| Compound | Symmetry | Method | Result | measured |
|---|---|---|---|---|
| HfCoNiSn | No. 216 | DFT (r2SCAN) | computed band-gap energy (incl. SOC) 0.00 eV | - |
| NaNpO3 | No. 9 | r2SCAN shifted to the HSE06 gap | RI at 589 nm (11° from the c axis) 2.11; refractive index along the b axis at 589 nm 2.18; refractive index at 589 nm in a direction 46° from the a axis 2.23 | - |
| ZrPdAgAl | F-43m | DFT (r2SCAN) | DOS at EF 0.37 per eV per atom | - |
| Nb2Ru3In2 | No. 166 | DFT (r2SCAN) | real part of the dielectric function at 633 nm 14; absorptive part ε2 of the complex permittivity for 633 nm light 21 | - |
| LaTaSi3 | No. 194 | DFT (r2SCAN) | small-sphere absorption in water over the 400–700 nm range 9.7 μm²/μm³; small-sphere absorption in water over the 700–1350 nm range 4.7 μm²/μm³ | - |
| Tl3ScPu3S8 | No. 166 | r2SCAN+rVV10 | N(EF) with SOC 0.62 per eV per atom | - |
| La2Co | No. 62 | DFT (r2SCAN) | NN La–Co separation 2.29 Å | - |
| Ni3TeO6 | R3 | r2SCAN+U | electron effective mass m* 0.40 m_e | - |
| C5H5ClN4 | No. 64 | r2SCAN+rVV10 | electron effective mass m* 3.40 m_e | - |
| ScTiGe4 | Amm2 | DFT (r2SCAN) | formation energy from the elements -0.5 eV per atom | - |
| TiBr2 | No. 164 | r2SCAN+U+rVV10 | average Ti Bader charge 1.46 e; average Br Bader charge -0.73 e | - |
| AuSn2 | No. 58 | DFT (r2SCAN) | computed band-gap energy (incl. SOC) 0.00 eV | AuSn2 (Pbca): band gap = 0 eV (a metal, no gap) |